[r²SCAN] ordered Sc0.75Al0.25N (space group Pmmn): lowest zone-center optical phonon frequency (negative if imaginary) = -99.19 cm^-1
[r²SCAN] MgTa3C (space group Pm-3m): DOS within ~0.2 eV of E_F = 0.977 states/eV per atom, ħω_p (directional average) = 3.469 eV, ⟨ρλ⟩ (orientational average) = 11.29 10⁻¹⁶ Ω m²